Ti(N(CH3)2)4 adsorbed on Al-terminated γ-TiAl(110) / detailed balance with unit sticking on r²SCAN+rVV10//rev-vdW-DF2 (remark: the same calculation in rev-vdW-DF2 missed its lab check on binding energies; the slab's lower magnetic state isn't used) / log10 of the desorption rate constant in s⁻¹ at 200 °C 4.9 / log10 of the desorption rate constant in s⁻¹ at 300 °C 7.9 / log10 of the desorption rate constant in s⁻¹ at 400 °C 10.0
La–Bi pair (neutral atoms, isolated), ΔE = E_pair − ΣE_atom, lowest electronic state identified / scalar-relativistic MP2 (remark: not checked against measurements) / interatomic potential energy U(r) at r = 0.45 Å 6868.9 eV / interatomic potential energy U(r) at r = 0.5 Å 4995.9 eV / interatomic potential energy U(r) at r = 0.6 Å 2748.8 eV / interatomic potential energy U(r) at r = 0.7 Å 1595.9 eV / interatomic potential energy U(r) at r = 0.8 Å 982.3 eV / interatomic potential energy U(r) at r = 0.9 Å 619.8 eV
gas-phase dissociative electron attachment e⁻ + GeMe3Et → GeMe2Et⁻ + CH3 / ωB97M-V//ωB97X-D3(BJ) (remark: not checked against measurements) / thermodynamic threshold energy at 0 K 2.18 eV
NiSi (Pnma, no. 62), unsupported nanowire of diameter 0.47 nm with its axis along [001], made, periodic Ni₄Si₄ cell of 8 atoms, current parallel to the wire, at 300 K / DFT (r2SCAN) (remark: not checked against measurements; magnetic here, unlike the bulk, perhaps spuriously) / ballistic conductance 2.00 G₀ / area-normalized ballistic conductance 0.907 ×10¹⁵ S/m² / ratio of ballistic conductance per cross-sectional area to that of the bulk 1.81 / conductivity ratio σ/σ_bulk assuming equal, constant relaxation times 1.47 / majority-spin fraction of the ballistic conductance 50 %
isolated slab with 5 metal-atom layers built from bulk P42/nmc ZrO₂ in the (100) orientation, clean slab, indexed to a 3.6 × 3.6 × 5.2 Å bulk cell / r²SCAN+rVV10 (remark: not checked against measurements) / mid-film cation–anion polar displacement (in-plane magnitude) 0.162 angstrom / magnitude of the out-of-plane cation–anion polar displacement at the film center 0.000 angstrom
gaseous SiF2(NH3)⁺, doublet, cation of: amminedifluorosilicon / ωB97X-D3(BJ) / ZPE 1.256 eV / smallest harmonic wavenumber 128 cm-1 / highest harmonic frequency ω_max 3507 cm-1
CoSi (P213), (201) surface, outer planes as cut: Si/Si/Si/Co at depths of 0.0/0.4/0.6/0.8 Å / r²SCAN+rVV10//rev-vdW-DF2 (remark: not checked against measurements) / E_surf (at mid-range chemical potentials) 2.42 J/m²
the reaction CH3CH2I* → CH2CH2I* + H* on W(110) / rev-vdW-DF2 (remark: further bonds break past the saddle) / TS C···H distance (bond cleavage) 1.21 angstrom / magnitude of the TS imaginary frequency with the slab atoms held fixed 70 cm-1 / net Bader charge on the adsorbate in the activated complex -0.33 e / zero-point energy correction to the forward activation energy -0.10 eV